Simulation summary

| compound | system | functional | remark | ¹⁷O QCC (C_Q) [MHz] |
|---|---|---|---|---|
| amorphous Ga-Zn-O with Ga:Zn = 2:1 | O atom (bonded to 3 Ga; 3.57 Å from the defect) at interstitial H (charge -1; as a hydroxyl; nearest metals Ga at 2.3 Å, Zn at 2.4 Å, Ga at 2.5 Å, Ga at 2.5 Å and Zn at 2.7 Å) | HSE06 on r2SCAN geometries | such values missed their lab check; a learned potential made the glass; metals trap two of the electrons; includes a lasting rearrangement of the glass | 6.57 |
| amorphous Ga-Zn-O with Ga:Zn = 5:1 | O atom (bonded to 3 Ga at 1.85 to 1.90 Å) (the higher in coupling of 2 such), no defects, quench #3 | r2SCAN with semicore states | such values missed their lab check; a learned potential made the glass | 6.26 |
| amorphous 3:2:1 indium-gallium-zinc oxide | O atom (bonded to 1 In, 1 Ga and 2 Zn; 3.32 Å from the defect) at an O vacancy holding two H (charge +2; as one H on metal and a hydroxyl; the missing O was bonded to 2 In, 1 Ga and 1 Zn; nearest metals Zn at 1.8 Å, Ga at 1.9 Å, In at 2.8 Å, In at 2.8 Å and In at 3.2 Å) | LAK on r2SCAN geometries | such values missed their lab check; a learned potential made the glass; the sign means little, as η is near 1 | 1.95 |
| amorphous In-Ga oxide (In:Ga = 1:5) | O atom (bonded to 3 Ga at 1.84 to 1.86 Å), defect-free, quenched sample 8 | LAK on r2SCAN geometries | such values missed their lab check; a learned potential made the glass | 5.49 |